Calculated properties

SmPr$_2$K$_3$O$_6$ in C2/m, monoclinic by r2SCAN => ΔE(VB1–VB2) 0.00 eV
OsHg$_2$Na$_2$O$_6$ in C2/m, monoclinic by r2SCAN => ΔE(VB1–VB2) 1.35 eV
ZrRb$_2$Br$_4$Cl$_2$ in I4/mmm, tetragonal by r2SCAN+rVV10 => ΔE(VB1–VB2) 0.21 eV
SnMgNd$_2$O$_6$ in P2$_1$/c, monoclinic by r2SCAN => ΔE(VB1–VB2) 0.00 eV
HgRb$_6$S$_4$ in P6$_3$mc, hexagonal by r2SCAN+rVV10 => ΔE(VB1–VB2) 0.00 eV
SnIn$_2$MgBr$_6$ in R3, rhombohedral by r2SCAN+rVV10 => ΔE(VB1–VB2) 0.02 eV
coulsellite (AlMg$_3$CaNa$_3$F$_{14}$) by r2SCAN => ΔE(VB1–VB2) 0.00 eV
ordered PbZr$_{0.5}$Ti$_{0.5}$O$_3$ in Cc, monoclinic by r2SCAN => ΔE(VB1–VB2) 0.01 eV
NbSr$_2$KO$_5$ in Immm, orthorhombic by r2SCAN => ΔE(VB1–VB2) 0.18 eV
FrGeAt$_3$ in R3m, rhombohedral by r2SCAN+rVV10 => ΔE(VB1–VB2) 0.84 eV
potassium yttrium polyphosphate in C2/c, monoclinic by r2SCAN => ΔE(VB1–VB2) 0.01 eV
BiBa$_2$I in R-3m, rhombohedral by r2SCAN+rVV10 => ΔE(VB1–VB2) 0.00 eV
Al$_9$Si$_2$O$_{19}$B in Cm, monoclinic by r2SCAN => ΔE(VB1–VB2) 0.24 eV
Nb$_6$TiCs$_2$O$_{18}$ in P-3m1, trigonal by r2SCAN => ΔE(VB1–VB2) 0.00 eV
InTl$_5$Cl$_6$ in C2/m, monoclinic by r2SCAN+rVV10 => ΔE(VB1–VB2) 0.64 eV
ZnNaKCl$_4$ in P2$_1$/m, monoclinic by r2SCAN+rVV10 => ΔE(VB1–VB2) 0.08 eV
Sr$_3$GeS$_4$ in Pmmm, orthorhombic by r2SCAN+rVV10 => ΔE(VB1–VB2) 0.84 eV
IrP$_3$O$_9$ in P-1, triclinic by r2SCAN => ΔE(VB1–VB2) 0.06 eV
GaYO$_3$ in P6$_3$/mmc, hexagonal by r2SCAN => ΔE(VB1–VB2) 0.33 eV
Ag(C6H4N2)2(NO3) in C2 by r2SCAN+rVV10 => ΔE(VB1–VB2) 0.80 eV
C$_{10}$H$_{12}$N$_2$OS$_2$ in P-1, triclinic by r2SCAN+rVV10 => ΔE(VB1–VB2) 0.06 eV
FrSmO2 in R-3m by r2SCAN => ΔE(VB1–VB2) 0.08 eV
NdNaCs$_2$I$_6$ in Fm-3m, cubic by r2SCAN+rVV10 => ΔE(VB1–VB2) 0.00 eV
Hg$_2$MgRb$_3$F$_9$ in P-3m1, trigonal by r2SCAN => ΔE(VB1–VB2) 0.00 eV